First-principles data

Compound, Symmetry, System, Theory, Remark, Result
Pt2CuAl6, Immm, -, EV93, -, density of states within about 0.4 eV of the Fermi energy 0.395 states/eV per atom
MgLa2YO, P4/mmm, "neutral Mg vacancy, 40-atom cell", DFT-LDA, -, density of states within about 0.4 eV of the Fermi energy 0.839 states/eV per atom
tetragonal CaLaSe2, I4_1/amd, "Br dopant on a Se site, 1-in-16 replacement", optB88-vdW, -, density of states within about 0.4 eV of the Fermi energy 0.360 states/eV per atom
Ni2Zr3Ge4, C2/m, -, HSE, -, density of states within about 0.4 eV of the Fermi energy 0.355 states/eV per atom
W5MoN6, P3m1, -, r²SCAN, -, density of states within about 0.4 eV of the Fermi energy 0.641 states/eV per atom
TaMn4Rh, F-43m, "Ti substituting for Mn, 1 in 16", DFT-LDA, "doubtful: the average over energy may be far from the value at the Fermi level itself, and can even change the other way", density of states within about 0.4 eV of the Fermi energy 1.298 states/eV per atom
LaScZn2, P4/mmm, "Y substituting for La, 1 in 8", GGA-PBEsol, -, density of states within about 0.4 eV of the Fermi energy 0.918 states/eV per atom
tetragonal ScRu2P2, I4/mmm, "neutral Ar interstitial, 25 atoms per supercell", GGA-PBEsol, -, density of states within about 0.4 eV of the Fermi energy 0.391 states/eV per atom
orthorhombic CaRhIn4, Pmma, -, GGA-PBEsol, -, density of states within about 0.4 eV of the Fermi energy 0.278 states/eV per atom
tetragonal ordered Hf2Ge0.5Si0.5, P4/mcc, -, r2SCAN+rVV10+SOC, doubtful, density of states within about 0.4 eV of the Fermi energy 0.368 states/eV per atom
hexagonal Ti5Si3N, P6_3/mcm, -, r2SCAN+D3(BJ)-ATM, -, density of states within about 0.4 eV of the Fermi energy 0.494 states/eV per atom
tetragonal ZrV2Ga4, I4/mmm, "Ta dopant on a Zr site, 1-in-4 replacement", r²SCAN, -, density of states within about 0.4 eV of the Fermi energy 0.459 states/eV per atom
monoclinic LaGa3, C2/m, "Al dopant on a Ga site (site 3 of 3), 1-in-24 replacement", HSE, -, density of states within about 0.4 eV of the Fermi energy 0.206 states/eV per atom
Fe2Co3Pt2Ni, C2, -, EV93, -, density of states within about 0.4 eV of the Fermi energy 0.882 states/eV per atom; near-EF spin polarization -57.01 %; maximum local spin moment 2.893 μ_B
monoclinic Sc8As3Se4, C2/m, "S dopant on a Se site (site 1 of 3), x_S = 25%", HSE, -, density of states within about 0.4 eV of the Fermi energy 0.357 states/eV per atom
cubic Cu3AsS4, P-43m, "neutral Cu-site vacancy, 32 atoms per supercell", DFT-LDA, -, density of states within about 0.4 eV of the Fermi energy 0.460 states/eV per atom
AuSn2, C2/c, -, BLYP, -, density of states within about 0.4 eV of the Fermi energy 0.439 states/eV per atom
monoclinic Ga6N5As, Cm, "neutral O interstitial, 24 atoms per supercell", PBEsol+D3(BJ), -, density of states within about 0.4 eV of the Fermi energy 0.034 states/eV per atom
ScIBr, P21/m, -, HSE06+D3(BJ), "doubtful: the cells may differ in a second way, such as a distortion that only some of them made, so their differences needn't come from the stated change", density of states within about 0.4 eV of the Fermi energy 0.501 states/eV per atom
ZrTa3Ga2, Fmm2, -, v2-sregTM, -, density of states within about 0.4 eV of the Fermi energy 0.486 states/eV per atom
tetragonal Sr2Ag4SnGe3, P-4m2, "neutral Ge-on-Ag antisite defect (site 3 of 3), 30 atoms per supercell", rev-vdW-DF2, -, density of states within about 0.4 eV of the Fermi energy 0.387 states/eV per atom
orthorhombic Ca2AgZn3Sn4, C222, -, r2SCAN+SOC, -, density of states within about 0.4 eV of the Fermi energy 0.232 states/eV per atom
monoclinic ordered Hf2.5Zr1.5N, C2/c, "neutral Hf-site vacancy (12-fold site), 40 atoms per supercell", HSE, -, density of states within about 0.4 eV of the Fermi energy 0.676 states/eV per atom
tetragonal La2Pd3Zn4Al, P-4m2, -, rev-vdW-DF2, -, density of states within about 0.4 eV of the Fermi energy 0.553 states/eV per atom